Simulation summary

| Formula | Space group | Case | Theory | Formation energy E_f [eV] |
|---|---|---|---|---|
| NbZn2Al | P4/mmm | neutral Nb vacancy, 32-atom cell, from the pure elements | DFT (PBEsol) | 1.70 |
| In6GaP4As3 | Cm | neutral As vacancy (site 1 of 3), 28-atom cell, from the pure elements | PET-OMat-S (machine-learned potential) | 2.28 |
| zinc gallium oxide (ZnGa₅O₈) | I4̄m2 | neutral vacant O site (Va_O) (next to 3 Ga and 1 Zn), supercell size: 28 atoms, reference: pure elements | DFT (PBEsol) | 4.97 |
| lanthanum yttrium lutetium oxide (La₂YLuO₆) | R3 | neutral Y antisite on the La site (Y_La) (site 1 of 2), supercell size: 30 atoms, reference: pure elements | PET-OMat-S (machine-learned potential) | -0.27 |